Calculated properties

| crystal | space group | system | functional | result |
|---|---|---|---|---|
| rock salt TiC | - | tantalum at the titanium position, substitution level 1/16 | PET-MAD-S 1.6 (machine-learned potential) | substitution energy 0.1 eV |
| (11-20) MgHgZnTe3 surface | P3m1 | 6.7 Å thick film | DFT (PBEsol) | surface energy 0.3 J/m² |